DFT results

initially bare Al(111), then modified (added O: 4.8 per nm²), recoil ejection of Al from the surface, kick along the outward normal to the Al atom, which has 8 Al-Al and 2 Al-O bonds to the surface and lies 0.70 Å below the highest atom, 0.83 nm² cell at 0 K, one trajectory after a recoil of 6.754 eV; r²SCAN molecular dynamics; restoring force on the aluminum atom at t = 66.42 fs 1.43 eV/Å; restoring force on the aluminum atom at t = 83.76 fs 0.96 eV/Å; restoring force on the aluminum atom at t = 104.76 fs 0.40 eV/Å; restoring force on the aluminum atom at t = 128.76 fs 0.29 eV/Å